Calculated properties

At the SevenNet-l3i5+D3(BJ) (machine-learned potential) level, BiSF (space group P3m1) (remark: without LO-TO splitting) shows a highest Γ-point phonon frequency of 285 1/cm. At the PET-OMAD-S (machine-learned potential) level, GePb4C (space group Cm) (remark: doubtful: it relaxed to a cell whose proportions differ from the given one's by over 8%; without LO-TO splitting) shows a highest Γ-point phonon frequency of 596 1/cm.